Computed values

Within transition-state theory on rev-vdW-DF2//r2SCAN+rVV10, bis(cyclopentadienyl)dihydridomolybdenum adsorbed on a full inhibitor layer of butanethiol (bound by BuSH → C4H9S* + ½ H2; 6.1 per nm²), less one molecule per cell, on clean tungsten (110) surface (in-plane cell area 1.48 nm²) (remark: not checked against measurements; the reference layer relaxed to a lower form; with estimated vibrations) is found to have a log10 of the rate constant of molecular desorption in s⁻¹ (150 °C) of 12.9.